First-principles data

- Ti2InN3 (10-10) (space group P-3m1, no. 164), 10.6 Å thick film: GGA-PBE (remark: doubtful: it includes the strain energy of another functional's geometry) surface energy γ 1.12 J m⁻²
- In4GaAlN6 (space group Cm), (010) surface, 5.1 Å film: MACE-MPA-0 (machine-learned potential) surface energy γ 1.58 J m⁻²
- AgAl (space group P-6m2), (11-20) surface, 8.9 Å film: GGA-PBEsol (remark: doubtful: it includes the strain energy of another functional's geometry) surface energy γ 1.06 J m⁻²
- Si2CGe (11-20) (space group R3m, no. 160), 5.0 Å thick film: revPBE+D3(BJ) (remark: doubtful: it includes the strain energy of another functional's geometry) surface energy γ 1.07 J m⁻²
- GaAlNP (11-20) (space group P3m1, no. 156), 5.3 Å thick film: GGA-PBE (remark: doubtful: it includes the strain energy of another functional's geometry) surface energy γ 0.64 J m⁻²
- IrPtGeSi (010) (space group P2_1/m, no. 11), 3.6 Å thick film: LDA (remark: doubtful: it includes the strain energy of another functional's geometry) surface energy γ 1.47 J m⁻²
- Ni2Si (010) (space group Pnma, no. 62), 5.6 Å thick film: MACE-MPA-0 (machine-learned potential) surface energy γ 2.12 J m⁻²
- In4GaAs5 (space group Imm2), (100) surface, 6.5 Å film: SCAN (remark: doubtful: it includes the strain energy of another functional's geometry) surface energy γ 0.61 J m⁻²
- Sn3SeTe2 (010) (space group C2/m, no. 12), 6.6 Å thick film: TPSS (remark: doubtful: it includes the strain energy of another functional's geometry) surface energy γ 0.43 J m⁻²
- KMo3Te3 (space group P63/m), (0001) surface, 4.6 Å film: SevenNet-0 (machine-learned potential) surface energy γ 0.61 J m⁻²
- CoNiAl2 (110) (space group P4/mmm, no. 123), 6.0 Å thick film: EAM (force field) surface energy γ 2.45 J m⁻²
- ScNbSi2 (010) (space group Pmn2_1, no. 31), 6.9 Å thick film: vdW-DF (remark: doubtful: it includes the strain energy of another functional's geometry) surface energy γ 1.86 J m⁻²